First-principles data

At the DFT-r2SCAN level, a LaAu(110) slab (Cmcm) shows a work function Φ of 3.55 eV.
At the DFT-PBE level, a BaAuSi(10-11) slab (P6_3/mmc) shows a work function Φ of 3.05 eV.
At the DFT-r2SCAN level, KScMo2O8 (P-3m1) shows a volume per atom of 17.4 Å^3/atom.
At the r²SCAN+rVV10 level, an Au2InGa2Sn(101) slab (P-4m2) shows a surface energy of 0.77 J m⁻².
At the r²SCAN+rVV10 level, Y2O2(SeO3) (Cmc2_1) shows a theoretical E_gap of 4.33 eV.
At the VASP (PBEsol with hybrid band edges) level, GaSe with dopant densities of 10^17.3 cm⁻³ for Cd and 10^19.5 cm⁻³ for Te after growth at 900 °C with anion share 0.85 (remark: in holes, at the solubility limit) shows a doping limit in cm⁻³ (log10) of 16.39.
At the r²SCAN+rVV10 level, the (0001) surface of KNa3Th2P4 (P-3m1) shows a surface energy of 0.11 J m⁻².
At the a learned potential, which relaxed it where DFT didn't level, Bi2CdS4 (P3m1) shows a MLIP-relaxed volume of 24.94 Å^3/atom, a formation energy of the structure optimised solely with a machine-learnt potential of -0.333 eV per atom and an energy relative to competing phases after MLIP-only relaxation of 114 meV/atom.